Computed values

With SCAN, we obtain for Sr2Ba2SiGe in P-4m2, no. 115 (remark: doubtful: it includes the strain energy of another functional's geometry) an E_mix (ref. BaSrSi and BaSrGe, both F-43m) of -0.086 meV/atom.